Calculated properties

Crystal  Symmetry  Case  Method  Result
(10-12) ThC surface  P63/mmc, hexagonal  -  r²SCAN  electron work function 2.97 eV
W3Te2Se4  Cm  -  r²SCAN  ρ 8.67 g/cm³; formation energy ΔEcp relative to the most competing phases 22 meV/atom; cohesion energy 4.71 eV atom⁻¹
Ba4Ag3Si20  R3c  -  r²SCAN  mean formation energy of a set of vacancies 1.66 eV
W2Ti3Si3  P63/mcm, hexagonal  -  r²SCAN  heat of formation -0.59 eV atom⁻¹
Pa3Si  P63/mmc, hexagonal  -  r²SCAN  magnetic moment 0.00 μ_B/atom
Pt8Ca  I4/mmm, tetragonal  -  r²SCAN  heat of formation -0.25 eV atom⁻¹
W2SiO6  P21/c, monoclinic  ion: Cu, by: interstitial, directions: 1  a learned potential (on structures that it relaxed and DFT didn't)  copper interstitial migration energy along the most favorable pathway (machine-learning potential) 1.96 eV
VZnBiCaO6  Pnma, orthorhombic  ion: O, by: vacancy, directions: 1  r2SCAN (on a learned potential's structures, which DFT didn't relax again where its forces were small, with any size correction from that potential's own relaxations)  V_O hopping barrier E_mig for the easiest percolating pathway 0.22 eV
Al2BeSiN4  Pc, monoclinic  -  r²SCAN  heat of formation -1.50 eV atom⁻¹
MgRb4Br6  R-3c, rhombohedral  -  r2SCAN+rVV10  heat of formation -1.93 eV atom⁻¹
ZnTaNbO6  P21212  -  r²SCAN  bulk modulus K 163 GPa
AuZn2O3  P2/m, monoclinic  -  r²SCAN  ρ 8.23 g/cm³; cohesion energy 3.36 eV atom⁻¹; N(EF) 0.034 per eV per atom
CsCl-type RhFe  -  -  r²SCAN  bulk modulus K 216 GPa
CoRuAlSi  P4/nmm  -  r²SCAN  bulk modulus K 237 GPa
(0001) Ni3CoP8 surface  R-3, rhombohedral  NSP calculation  r²SCAN  γ_surf 1.38 J m-2
Ni3Ge2Sb  P6/mmm, hexagonal  -  DFT-LDA  magnetic moment 0.00 μ_B/atom